Compound & Space group & Case & Functional & Result \\
\hline
YGe$_2$NbO$_8$ & I$\bar{4}$m2 & gallium on the germanium site (site 1 of 2), substitution level 1/8 & HSE06 & theoretical ε(lowest unoccupied) − ε(highest occupied) 0.000 eV \\
(110)-oriented Sr$_2$RuH$_6$ surface & Fm$\bar{3}$m & 10.6 Å thin film & r2SCAN+SOC & E$_{vac}$ − E$_{VBM}$ 3.95 eV \\